{"compound": "Al3Zn4AuLa2", "space_group": "P-4m2, #115", "method": "r2SCAN", "heat of formation [eV/atom]": -0.5}
{"compound": "Tl2PbHgI6", "space_group": "P1", "method": "r2SCAN+rVV10", "heat of formation [eV/atom]": -0.5}
{"compound": "VBaRbF6", "space_group": "P3m1, #156", "method": "r2SCAN+U", "heat of formation [eV/atom]": -3.6}
{"compound": "Li2ScPaS4", "space_group": "P2/m", "method": "r2SCAN", "heat of formation [eV/atom]": -1.8}
{"compound": "RbGa3S5", "space_group": "P21/c", "method": "r2SCAN+rVV10", "heat of formation [eV/atom]": -1.0}
{"compound": "Al2ZnAg", "space_group": "C2/m, #12", "method": "r2SCAN", "heat of formation [eV/atom]": 0.0}
{"compound": "ZrAm4O10", "space_group": "R-3m, #166", "method": "r2SCAN", "heat of formation [eV/atom]": -3.2}
{"compound": "Au2GeTe3", "space_group": "Imm2, #44", "method": "r2SCAN+rVV10", "heat of formation [eV/atom]": 0.0}
{"compound": "CsGeIBr2", "space_group": "P4/mmm, #123", "method": "r2SCAN+rVV10", "heat of formation [eV/atom]": -1.1}
{"compound": "BiPtBaAs", "space_group": "Cmcm, #63", "method": "r2SCAN+rVV10", "heat of formation [eV/atom]": -0.9}
{"compound": "Pa(SO4)2Cl", "space_group": "P-3m1", "method": "r2SCAN", "heat of formation [eV/atom]": -2.0}
{"compound": "Fe4CoLa2Sr3O15", "space_group": "R-3m, #166", "method": "r2SCAN+U", "heat of formation [eV/atom]": -2.4}